Computed values

PET-OMAD-S (machine-learned potential) run on InGaBi2 (P3m1) finished: K0 = 36 GPa
PBE+D3 run on CuAu-type InGaP2 finished: K0 = 69 GPa
PET-OMat-S (machine-learned potential) run on Fe6Co4NiPd (I4/mmm) finished: K0 = 171 GPa
PET-OMat-S (machine-learned potential) run on CoAl7 (P2/m) finished: K0 = 92 GPa